Calculated properties

r2SCAN predicts that the (20-1) PtFe2Ba3O9 surface in C2/m (outermost layer a half layer of BaO, subsurface FeO2, BaO and PtO2) has an outer atoms move out from slab middle (Ba) of -0.01 Å and an outer atoms move out from slab middle (O) of 0.38 Å.
RPA+ on r²SCAN's orbitals gives Br hopping between interstitial positions in ordered In0.5Ga0.5As (ordered zinc-blende, q=+1) (remark: not checked against measurements) a migration barrier (within the (0 0 1) plane) of 1.21 eV.
r2SCAN predicts that hole self-trapping in Ga2SrAs2O7 in R32 (remark: The perfect crystal gains by a distortion that a defect or a carrier set off in another calculation, so it is probably unstable at 0 K, and these numbers are for the undistorted form) has a trapping energy of 1.12 eV, a level above valence band of 2.54 eV, a distortion energy of 1.42 eV and a hopping barrier of 0.35 eV.
HSE06 gives the (1-11) C30H28CuN8O6S2 surface in P-1 (outermost layer H (out of C2H2), subsurface H (out of CH), O, a half layer of C4H6, H, C (out of CH), H, H2N, C2H (out of C2H2) and C, from the bulk band edges) an electron affinity of 3.6 eV.
r2SCAN gives Mg and Zn on each other's sites in YMgZn in P-62m (charge: 0) an energy to exchange two nearby atoms of 0.70 eV.
r2SCAN predicts that hole self-trapping in Na8GeAs4 in Fd-3m has a trapping energy of 0.11 eV.
HSE06 gives Co_{Ba} in tetragonal TiBaO3 in P4mm (remark: further charges may be stable; By its imaginary polar vibration the perfect crystal would distort at 0 K, and these numbers are for the undistorted form) a transition level above valence band (+3/+1) of 0.10 eV, a transition level below conduction band (+3/+1) of 3.25 eV, a transition level above valence band (+1/0) of 1.48 eV and a transition level below conduction band (+1/0) of 1.87 eV.
r²SCAN+rVV10 with HSE06 band edges gives V_{Bi} in InBi3Te6 in R3m (site 3a at 0 0 0.1, in the growth that favours it most) (remark: further charges may be stable) a formation energy with Fermi level at valence band top (charge +1) of 0.91 eV, a formation energy with Fermi level at valence band top (charge -1) of 1.93 eV and a formation energy with Fermi level at valence band top (charge -3) of 1.94 eV.
r2SCAN gives the (010) BeHgS2 surface in Pna2_1 (outermost layer S, subsurface HgBe, from the bulk band edges) an electron affinity of 4.2 eV.
r2SCAN gives neutral V_{Li} in TaLi3O4 in P2/c (site 2e at 0 0.11 0.25, Li-rich) a defect formation energy of 5.2 eV.
r2SCAN predicts that ZnSrSi in P6_3/mmc has a nearest neighbours (Zn–Si) of 2.47 Å and a nearest neighbours (Sr–Zn) of 3.35 Å.
r²SCAN with HSE06 band edges gives F_{O} in Ti4Ba2O9F2 in C2/m (site 4i at 0.12 0 0.35) (remark: further charges may be stable) a transition level above valence band (+1/0) of 3.54 eV and a transition level below conduction band (+1/0) of 0.58 eV.
HSE06 gives Sr on Hf's site next to Ta on Hf's site in HfO2 in Pca21 (remark: the host may rearrange around Sr_Hf–Ta_Hf(+1)) a binding energy (positive if they attract) (Sr_Hf(0) + Ta_Hf(+1) → Sr_Hf–Ta_Hf(+1)) of 0.27 eV.
r²SCAN with HSE06 band edges gives Sn vacancy in Zn2SnSiAs4 in I-4 (remark: further charges may be stable) a zero phonon line (hole capture at charge -3) of 0.80 eV, a relaxation energy (hole capture at charge -3) of 0.12 eV, a mean phonon energy (hole capture at charge -3) of 23 meV, a lower bound on the Huang Rhys factor (hole capture at charge -3) of 5.3, a classical barrier to nonradiative capture (hole capture at charge -3) of 0.94 eV and an emission peak if radiative (hole capture at charge -3) of 0.68 eV.
r²SCAN with HSE06 band edges predicts that Al on Zn's site in Zn4P6ON12 in I-43m has a unpaired electrons (charge +1) of 0.00, a unpaired electrons (charge 0) of 1 and a unpaired electrons (charge -1) of 0.00.
r2SCAN predicts that the (010) UO8I2 surface in P2_1/c (outermost layer O, subsurface I, from the bulk band edges) has an ionization potential of 8.0 eV.